Computed values

r2SCAN+rVV10 gives the etch step (*N)2(*NH)ZrF + HCl(g) → (*N)2ZrClF···*NH2 (HCl adding across the Zr-N back bond (to *NH); Zr in place of the reacting Si atom; the site also has a dative bond to *NH) on β-phase Si₃N₄ (0001) surface functionalized with NH₂ at 6.0 groups/nm² and NH at 6.0 groups/nm² (A_cell = 1.50 nm²) a highest occupied level of the slab relative to the vacuum level before reaction of -4.56 eV, an E_LUMO (slab, before reaction, vs. vacuum) of -0.73 eV, a highest occupied energy level of the slab relative to vacuum after the reaction step and removal of any gaseous product of -5.05 eV and a lowest unoccupied energy level of the slab relative to vacuum after the reaction step and removal of any gaseous product of -1.54 eV. r2SCAN+rVV10 gives the reaction O-AlMe(OiPr)* + OH → O-AlMe(OCMe2)* + H2O (hydrogen abstraction by a radical; following O-H* + AlMe2(OiPr) → O-AlMe(OiPr)* + CH4; the grafted Al is bonded to one O and one OH of the surface) on α-cristobalite SiO2(101) with 4.9 single silanols per nm² (1.63 nm² cell) a highest occupied level of the slab relative to the vacuum level before the reaction of -6.75 eV, a pre-reaction slab LUMO (vs. vacuum) of -1.47 eV, a highest occupied level of the slab relative to the vacuum level after the reaction and removal of any gaseous product of -4.04 eV and a slab LUMO energy relative to vacuum after the reaction step (any gaseous product removed) of -1.56 eV. r2SCAN+rVV10 gives the etch step (*Ge)(*GeH)2GeBr + HBr(g) → (*Ge)(*GeH)GeBr2 + *GeH2 (HBr breaking the Ge-Ge chain bond) on (110) surface of germanium with every outermost atom terminated by a single hydrogen atom (A_cell = 1.36 nm²) (remark: its k-points omit Γ, so the gap may be too wide) a highest occupied level of the slab relative to the vacuum level before reaction of -5.20 eV, an E_LUMO (slab, before reaction, vs. vacuum) of -3.09 eV, a highest occupied energy level of the slab relative to vacuum after the reaction step and removal of any gaseous product of -5.38 eV and a lowest unoccupied energy level of the slab relative to vacuum after the reaction step and removal of any gaseous product of -3.93 eV. r2SCAN+rVV10 predicts that the reaction Si-H* + Sn(iPr)(NMe2)3 → Si-Sn(iPr)(NMe2)2* + HNMe2 (ligand exchange on a hydrogen-ended surface) on Si(100)-2×1 slab with the dangling bond of every dimer atom saturated by one H (A_cell = 1.18 nm²) (remark: its k-points omit Γ, so the gap may be too wide) has a highest occupied level of the slab relative to the vacuum level before the reaction of -5.26 eV, a pre-reaction slab LUMO (vs. vacuum) of -3.56 eV and a highest occupied level of the slab relative to the vacuum level after the reaction and removal of any gaseous product of -4.63 eV.